crystal & system & method & remark & occupied Kohn–Sham level of H with respect to the conduction-band bottom at charge -1 [eV] \\
\hline
amorphous indium zinc oxide (In:Zn = 1:5 in atomic ratio) with interstitial hydrogen & mean over 9 sites with 2 Zn around the site & HSE06 & a learned potential made the glass; probably too shallow; leaves out levels buried in the valence band & -1.61 \\
interstitial H in amorphous In-Ga-Zn oxide (In:Ga:Zn = 5:1:3) & mean over 5 sites with 2 In around the site & HSE06 & a learned potential made the glass; probably too shallow; leaves out levels buried in the valence band & -1.55 \\
H_i in low-density a-InGaZnO4 (ρ = 5.24 g/cm³) & mean over sites & DD-PBE0 & a learned potential made the glass; leaves out levels buried in the valence band, so may be too shallow & -3.28 \\
interstitial H in amorphous In-Zn oxide (In:Zn = 2:1) & mean over sites & HSE06 (relaxed in HSE06) & a learned potential made the glass; probably too shallow; leaves out levels buried in the valence band, so may be too shallow; some of its traps are shallow in r2SCAN, and may ionise in a larger cell & -1.62 \\
amorphous indium gallium oxide (In:Ga = 3:1 in atomic ratio) with interstitial hydrogen & mean over sites & DD-PBE0 & a learned potential made the glass; leaves out levels buried in the valence band, so may be too shallow; some of its traps are shallow in r2SCAN, and may ionise in a larger cell & -2.41 \\
interstitial H in amorphous Ga-Zn oxide (Ga:Zn = 5:1) & mean over 9 sites with 1 Ga + 1 Zn around the site & HSE06 & a learned potential made the glass; probably too shallow; leaves out levels buried in the valence band & -2.81 \\
interstitial H in amorphous In-Zn oxide (In:Zn = 5:1) & mean over sites & DD-PBE0 & a learned potential made the glass; leaves out levels buried in the valence band, so may be too shallow & -2.11 \\
amorphous indium zinc oxide (In:Zn = 1:3 in atomic ratio) with interstitial hydrogen & mean over 12 sites with 2 Zn around the site & HSE06 & a learned potential made the glass; probably too shallow; leaves out levels buried in the valence band; some of its traps are shallow in r2SCAN, and may ionise in a larger cell & -1.54 \\
H at an interstitial site in amorphous In-Ga-Zn oxide (In:Ga:Zn = 2:2:1 at. ratio) & mean over sites & DD-PBE0 & a learned potential made the glass; leaves out levels buried in the valence band, so may be too shallow & -2.93 \\
amorphous gallium zinc oxide (Ga:Zn = 1:2 in atomic ratio) with interstitial hydrogen & mean over sites & DD-PBE0 & a learned potential made the glass; leaves out levels buried in the valence band, so may be too shallow & -3.51 \\
interstitial H in amorphous In-Ga oxide (In:Ga = 1:5) & mean over sites & HSE06 (relaxed in HSE06) & a learned potential made the glass; probably too shallow; leaves out levels buried in the valence band, so may be too shallow & -2.69 \\
amorphous indium gallium oxide (In:Ga = 1:1 in atomic ratio) with interstitial hydrogen & mean over sites & r²SCAN & a learned potential made the glass; probably too shallow; leaves out levels buried in the valence band, so may be too shallow & -1.30 \\